r2SCAN predicts that GeNb₂ in I4/mcm, #140 has a magnetization M of 0.00 μB/atom.